DFT (LDA) predicts that hexagonal diamond (carbon) (-2% (0001) biaxial strain) has a conduction-band effective mass of 0.37 m_e. As measured, unstrained C (diamond, Fd-3m) has an electron mass of 0.386 m_e (single crystal, conductivity, time-resolved cyclotron resonance).
SCAN predicts that La3Y3TaNbO14 (P1) (+1.6% biaxial strain in the (001) plane, other dimensions held) (remark: doubtful) has a conduction-band effective mass of 1.80 m_e.
DFT-PBE predicts that Pb₂CdSe₃ (No. 71) (remark: doubtful: the gap is so narrow that the bands may be inverted) has a conduction-band effective mass of 0.16 m_e.
mBJ predicts that LiTaO3 (R-3c) has a conduction-band effective mass of 0.79 m_e.
PBE+D3(BJ) gives ordered MoS₀.₂₅Se₁.₇₅ (No. 6) (+2.4% [100] uniaxial strain) (remark: doubtful) a conduction-band effective mass of 0.60 m_e.
DFT-PBE gives BeZnSe₂ (No. 122) a conduction-band effective mass of 0.17 m_e.
DFT (r2SCAN) gives ZrSn2GeO8 (Cmm2) a conduction-band effective mass of 0.31 m_e.
DFT (r2SCAN) gives InAl₂GaO₆ (No. 146) (+3% (0001) biaxial strain) a conduction-band effective mass of 0.31 m_e.
DFT-PBEsol predicts that CaCo2S4 (Fd-3m) has a conduction-band effective mass of 0.58 m_e.
DFT-PBEsol gives Sr₃ZrTiO₇ (No. 107) a conduction-band effective mass of 0.66 m_e.
DFT (LDA) gives AlBNAs (No. 187) a conduction-band effective mass of 0.15 m_e.
DFT-PBE gives TaNbS₅ (No. 1) a conduction-band effective mass of 0.58 m_e.
WC predicts that LiNbO3-type magnesium metasilicate (-1.2% (0001) biaxial strain) has a conduction-band effective mass of 0.44 m_e.
GLLB-SC gives AlB₂N₃ (No. 194) a conduction-band effective mass of 0.99 m_e.
DFT (LDA) gives T2-MgAl2C2 (P-3m1) (-1.6% biaxial strain in the (11-20) plane) a conduction-band effective mass of 0.36 m_e.
DFT-PBE predicts that wurtzite aluminum monophosphide (No. 186) has a conduction-band effective mass of 0.33 m_e.
DFT-PBEsol gives KLiNb₂O₆ (No. 155) (at a pressure of 4 GPa) a conduction-band effective mass of 0.49 m_e.
DFT-PBE predicts that La₂ScAlO₆ (No. 123) (at a pressure of 4 GPa) has a conduction-band effective mass of 0.63 m_e.
DFT-PBEsol gives AuAsP₂O₇ (No. 5) (constrained to the AuSbP₂O₇ lattice) a conduction-band effective mass of 1.19 m_e.
TPSS gives CdMnSSe (No. 156) (FM ordering) a conduction-band effective mass of 0.09 m_e.
PW91 predicts that Pb₃ZrTi₂O₉ (No. 99) (-1% [001] uniaxial strain) has a conduction-band effective mass of 0.78 m_e.
revTPSS predicts that Sn2GeSiO8 (Pm) (+0.75% biaxial strain in the (001) plane) has a conduction-band effective mass of 0.22 m_e.
DFT (r2SCAN) predicts that InGa₃Al₂As₆ (No. 156) has a conduction-band effective mass of 0.09 m_e.
DFT-PBE gives LiSrP (No. 189) a conduction-band effective mass of 0.32 m_e.